Simulation summary

## rhombohedral SnSb2Te4 in R-3m, nanosheet, thickness of 2 layers
HSEsol results
electron affinity: 4.4 eV

## AuScSSe in P3m1, sheet, 1 layer
vdW-DF-cx results
remark: doubtful
electron affinity: 4.6 eV

## B2AsSb in R3m, (11-20) surface, 3.5 Å film
rSCAN results
electron affinity: 4.1 eV

## orthorhombic Zn3SO2 in Cmc21, (110) slab, d_slab = 15.3 Å
HSE06@PBE results
electron affinity: 4.4 eV